Computed values

8-formula-unit anatase TiO2 cell containing 2 substitutional In_Ti and 2 interstitial Li_i, lowest-energy config. found, stress σ = 0, s.g. P1, ideal anatase axes a ≤ b / r²SCAN+rVV10 (remark: not checked against measurements; includes local shifts around the defects) / average polar displacement of Ti along a 0.002 Å / average polar displacement of Ti along b 0.000 Å / average polar displacement of Ti along c 0.021 Å / P_ion (formal charges) 6.3 μC/cm²
perovskite CaTiO3 with 2 N for O and 1 O vacancy in 8 formula units, lowest arrangement found, stress-free, space group P1, pseudocubic axes a ≤ b ≤ c / DFT (LDA) (remark: not checked against measurements; includes local shifts around the defects) / average polar displacement of Ti along a 0.023 Å / average polar displacement of Ti along b 0.010 Å / average polar displacement of Ti along c 0.019 Å
perovskite SrTiO3 with 2 La for Sr and 1 Sr vacancy in 4 formula units, lowest arrangement found, stress-free, space group Amm2, pseudocubic axes a ≤ b ≤ c / DFT (LDA) (remark: not checked against measurements; omits the quantum motion that keeps real SrTiO3 non-polar; includes local shifts around the defects) / average polar displacement of Ti along a 0.000 Å / average polar displacement of Ti along b 0.041 Å / average polar displacement of Ti along c 0.000 Å
perovskite SrTiO3, (110) film at -3% biaxial strain, space group Imm2, pseudocubic axes a ≤ b / r²SCAN+rVV10 (remark: not checked against measurements; functionals disagree on whether it's polar; omits the quantum motion that keeps real SrTiO3 non-polar) / average polar displacement of Ti along a 0.025 Å / average polar displacement of Ti along b 0.025 Å / average polar displacement of Ti along c 0.000 Å
(Mg, Ta) co-doped CaTiO3 perovskite (1 Mg and 2 Ta on Ti sites per 8 f.u.), lowest-energy config. found, stress = 0, SG P1, pseudocubic a ≤ b ≤ c / DFT (LDA) (remark: not checked against measurements; includes local shifts around the defects) / average polar displacement of Ti along a 0.006 Å / average polar displacement of Ti along b 0.001 Å / average polar displacement of Ti along c 0.038 Å
rutile cell of 8 TiO2 formula units with 2 Ti replaced with Ga and 1 O atom removed, lowest-energy arrangement considered, (101) film with in-plane lattice parameters fixed to those of MoO2, SG P1, axes as in ideal rutile / DFT (LDA) (remark: not checked against measurements; for one orientation of the dopants; undoped rutile TiO2 comes out much too soft; includes local shifts around the defects) / average polar displacement of Ti along a 0.077 Å / average polar displacement of Ti along b 0.042 Å / average polar displacement of Ti along c 0.086 Å / P_ion (formal charges) 13.8 μC/cm²
a (001) superlattice of perovskite SrTiO3 and SrSnO3, 1 and 1 cation planes in turn, stress-free, space group P1, pseudocubic axes a ≤ b / r²SCAN+rVV10 (remark: not checked against measurements; functionals disagree on how polar it is; its symmetry isn't settled; omits the quantum motion that keeps real SrTiO3 non-polar) / average polar displacement of Ti along a 0.060 Å / average polar displacement of Ti along b 0.058 Å / average polar displacement of Ti along c 0.001 Å
perovskite SrTiO3 with 2 Sc for Ti and 1 O vacancy in 4 formula units, lowest arrangement found, stress-free, space group Cm, pseudocubic axes a ≤ b ≤ c / DFT (PBEsol) (remark: not checked against measurements; omits the quantum motion that keeps real SrTiO3 non-polar; includes local shifts around the defects) / average polar displacement of Ti along a 0.000 Å / average polar displacement of Ti along b 0.153 Å / average polar displacement of Ti along c 0.103 Å / P_ion (formal charges) 18.6 μC/cm²
anatase TiO2 with 1 Y for Ti and 1 F for O in 16 formula units, lowest arrangement found, stress-free, space group Pm, the ideal anatase cell's axes a ≤ b / r²SCAN+rVV10 (remark: not checked against measurements; includes local shifts around the defects) / average polar displacement of Ti along a 0.000 Å / average polar displacement of Ti along b 0.007 Å / average polar displacement of Ti along c 0.022 Å
rutile TiO2–SnO2 with (100) superlattice ordering, 2 and 1 cation planes in turn, stress-free, space group Pnn2, the ideal rutile cell's axes / DFT (PBEsol) (remark: not checked against measurements; the rutile cell can't hold a distortion that may lower it; functionals disagree on how polar it is; undoped rutile TiO2 comes out much too soft) / average polar displacement of Ti along a 0.000 Å / average polar displacement of Ti along b 0.000 Å / average polar displacement of Ti along c 0.122 Å
rutile TiO2 supercell (8 formula units) with 1 Zn and 1 W substituting for Ti atoms, most stable ordering identified (Cm), optimized at zero stress, undistorted rutile axes labeled so that a ≤ b / r²SCAN+rVV10 (remark: not checked against measurements; functionals give different space groups; undoped rutile TiO2 comes out much too soft; includes local shifts around the defects) / average polar displacement of Ti along a 0.001 Å / average polar displacement of Ti along b 0.001 Å / average polar displacement of Ti along c 0.056 Å
rutile TiO2 with 2 Al for Ti and 1 O vacancy in 8 formula units, lowest arrangement found, (101) film clamped to the lattice of IrO2, space group P1, the ideal rutile cell's axes / r²SCAN+rVV10 (remark: not checked against measurements; undoped rutile TiO2 comes out much too soft; includes local shifts around the defects) / average polar displacement of Ti along a 0.039 Å / average polar displacement of Ti along b 0.035 Å / average polar displacement of Ti along c 0.043 Å / P_ion (formal charges) 12.3 μC/cm²
8-formula-unit anatase TiO2 cell containing 1 substitutional Pb_Ti and 2 interstitial H_i, lowest-energy config. found, stress σ = 0, s.g. P2, ideal anatase axes a ≤ b / DFT (LDA) (remark: not checked against measurements; includes local shifts around the defects) / average polar displacement of Ti along a 0.025 Å / average polar displacement of Ti along b 0.025 Å / average polar displacement of Ti along c 0.000 Å / P_ion (formal charges) 2.3 μC/cm²
perovskite SrTiO3/BaTiO3 (110) superlattice, 1 and 1 cation planes in turn, stress-free, space group Pm, pseudocubic axes a ≤ b / DFT (LDA) (remark: not checked against measurements; omits the quantum motion that keeps real SrTiO3 non-polar) / average polar displacement of Ti along a 0.060 Å / average polar displacement of Ti along b 0.060 Å / average polar displacement of Ti along c 0.020 Å
TiO2 (anatase, 8 f.u.) with Ti partially replaced by 1 Al and 1 P, lowest-energy config. found, stress σ = 0, s.g. P1, ideal anatase axes a ≤ b / DFT (PBEsol) (remark: not checked against measurements; includes local shifts around the defects) / average polar displacement of Ti along a 0.042 Å / average polar displacement of Ti along b 0.015 Å / average polar displacement of Ti along c 0.010 Å
perovskite-phase CaTiO3 with Sn occupying 3 of the Ti sites in 8 formula units, one SQS supercell relaxed to zero stress, P1 symmetry, pseudocubic a ≤ b ≤ c / r²SCAN+rVV10 (remark: not checked against measurements; includes local shifts around the defects) / average polar displacement of Ti along a 0.038 Å / average polar displacement of Ti along b 0.022 Å / average polar displacement of Ti along c 0.033 Å
perovskite SrTiO3 with 4 Ba for Sr in 8 formula units, one quasi-random cell, (001) film at -3% biaxial strain, space group P42mc, pseudocubic axes a ≤ b / DFT (LDA) (remark: not checked against measurements; for one orientation of the dopants; omits the quantum motion that keeps real SrTiO3 non-polar; includes local shifts around the defects) / average polar displacement of Ti along a 0.000 Å / average polar displacement of Ti along b 0.000 Å / average polar displacement of Ti along c 0.211 Å
rutile TiO2 with 2 La for Ti and 1 O vacancy in 8 formula units, lowest arrangement found, (110) film clamped to the lattice of SnO2, space group P1, the ideal rutile cell's axes a ≤ b / r²SCAN+rVV10 (remark: not checked against measurements; the rutile cell is probably only metastable; the rutile cell is partly reconstructed; functionals disagree on how polar it is; for one orientation of the dopants; undoped rutile TiO2 comes out much too soft; includes local shifts around the defects) / average polar displacement of Ti along a 0.012 Å / average polar displacement of Ti along b 0.005 Å / average polar displacement of Ti along c 0.050 Å / P_ion (formal charges) 8.9 μC/cm²
perovskite BaTiO3 with 1 Si for Ti in 8 formula units, stress-free, space group R3m, pseudocubic axes a ≤ b ≤ c / DFT (LDA) (remark: not checked against measurements; functionals give different space groups; includes local shifts around the defects) / average polar displacement of Ti along a 0.063 Å / average polar displacement of Ti along b 0.063 Å / average polar displacement of Ti along c 0.063 Å
TiO2 with a rutile-type crystal structure, (100) film strained 50% of the way to the lattice of IrO2, space group P42nm, the ideal rutile cell's axes / DFT (LDA) (remark: not checked against measurements; functionals give different space groups; undoped rutile TiO2 comes out much too soft) / average polar displacement of Ti along a 0.000 Å / average polar displacement of Ti along b 0.000 Å / average polar displacement of Ti along c 0.103 Å
rutile cell of 8 TiO2 formula units with 2 Ti replaced with Al and 1 O atom removed, most stable candidate in the search, -1% biaxially strained (110) layer with Cm symmetry, rutile prototype axes with b ≥ a / DFT (PBEsol) (remark: not checked against measurements; undoped rutile TiO2 comes out much too soft; includes local shifts around the defects) / average polar displacement of Ti along a 0.052 Å / average polar displacement of Ti along b 0.052 Å / average polar displacement of Ti along c 0.039 Å
rutile TiO2 supercell (8 formula units) with 1 Zn and 2 Sb substituting for Ti atoms, lowest-energy configuration found, zero stress, space group Imm2, ideal rutile axes a ≤ b / DFT (PBEsol) (remark: not checked against measurements; its symmetry isn't settled; one mode may be slightly unstable; undoped rutile TiO2 comes out much too soft; includes local shifts around the defects) / average polar displacement of Ti along a 0.000 Å / average polar displacement of Ti along b 0.000 Å / average polar displacement of Ti along c 0.034 Å
rutile TiO2 with 2 Ga for Ti and 1 O vacancy in 8 formula units, lowest arrangement found, (110) film at 0% biaxial strain, space group P1, the ideal rutile cell's axes a ≤ b / DFT (PBEsol) (remark: not checked against measurements; functionals disagree on whether it's polar; for one orientation of the dopants; undoped rutile TiO2 comes out much too soft; includes local shifts around the defects) / average polar displacement of Ti along a 0.074 Å / average polar displacement of Ti along b 0.049 Å / average polar displacement of Ti along c 0.074 Å
Sr5Ti4O13 (Ruddlesden-Popper), (001) film at +3% biaxial strain, space group Cmc21, the ideal Ruddlesden-Popper cell's axes a ≤ b / DFT (PBEsol) (remark: not checked against measurements) / average polar displacement of Ti along a 0.131 Å / average polar displacement of Ti along b 0.131 Å / average polar displacement of Ti along c 0.000 Å
Ba3Ti2O7 (Ruddlesden-Popper), stress-free, space group Fmm2, the ideal Ruddlesden-Popper cell's axes a ≤ b / DFT (PBEsol) (remark: not checked against measurements; functionals disagree on how polar it is) / average polar displacement of Ti along a 0.082 Å / average polar displacement of Ti along b 0.082 Å / average polar displacement of Ti along c 0.000 Å
rutile cell of 16 TiO2 formula units with 2 Ti replaced with La and 1 O atom removed, stress-free P1 cell, most stable atomic arrangement found, axes from the ideal rutile unit cell (a ≤ b) / DFT (LDA) (remark: not checked against measurements; the rutile cell is partly reconstructed; the rutile cell can't hold a distortion that may lower it; undoped rutile TiO2 comes out much too soft; includes local shifts around the defects) / average polar displacement of Ti along a 0.050 Å / average polar displacement of Ti along b 0.049 Å / average polar displacement of Ti along c 0.040 Å
perovskite-phase SrTiO3 with Hf occupying 1 of the Ti sites in 4 formula units, film orientation: (001), in-plane lattice: clamped to SrMoO3, space group: P1, axes: pseudocubic with a ≤ b / r²SCAN+rVV10 (remark: not checked against measurements; for one orientation of the dopants; omits the quantum motion that keeps real SrTiO3 non-polar; includes local shifts around the defects) / average polar displacement of Ti along a 0.062 Å / average polar displacement of Ti along b 0.061 Å / average polar displacement of Ti along c 0.072 Å
rutile TiO2 with 1 Al for Ti and 1 interstitial H in 16 formula units, lowest arrangement found, stress-free, space group P1, the ideal rutile cell's axes a ≤ b / DFT (LDA) (remark: not checked against measurements; the rutile cell can't hold a distortion that may lower it; undoped rutile TiO2 comes out much too soft; includes local shifts around the defects) / average polar displacement of Ti along a 0.028 Å / average polar displacement of Ti along b 0.004 Å / average polar displacement of Ti along c 0.002 Å / P_ion (formal charges) 5.1 μC/cm²
perovskite CaTiO3 with 6 Zr for Ti in 8 formula units, one quasi-random cell, stress-free, space group P21, pseudocubic axes a ≤ b ≤ c / DFT (PBEsol) (remark: not checked against measurements; includes local shifts around the defects) / average polar displacement of Ti along a 0.000 Å / average polar displacement of Ti along b 0.000 Å / average polar displacement of Ti along c 0.124 Å
(In, F) co-doped anatase TiO2 (1 In_Ti + 1 F_O in 8 f.u.), lowest arrangement found, stress-free, space group Cmm2, the ideal anatase cell's axes a ≤ b / r²SCAN+rVV10 (remark: not checked against measurements; includes local shifts around the defects) / average polar displacement of Ti along a 0.000 Å / average polar displacement of Ti along b 0.000 Å / average polar displacement of Ti along c 0.047 Å / P_ion (formal charges) 4.9 μC/cm²
8-formula-unit perovskite SrTiO3 cell containing 1 Y in place of Ti and 1 H on interstitial sites, lowest-energy config. found, stress = 0, SG P1, pseudocubic a ≤ b ≤ c / r²SCAN+rVV10 (remark: not checked against measurements; omits the quantum motion that keeps real SrTiO3 non-polar; includes local shifts around the defects) / average polar displacement of Ti along a 0.061 Å / average polar displacement of Ti along b 0.034 Å / average polar displacement of Ti along c 0.141 Å
16-formula-unit anatase TiO2 cell containing 1 substitutional N_O and 1 interstitial H_i, most favorable arrangement found, cell and ions relaxed, space group Pm, axes referred to ideal anatase, a ≤ b / DFT (PBEsol) (remark: not checked against measurements; includes local shifts around the defects) / average polar displacement of Ti along a 0.014 Å / average polar displacement of Ti along b 0.000 Å / average polar displacement of Ti along c 0.002 Å / P_ion (formal charges) 2.6 μC/cm²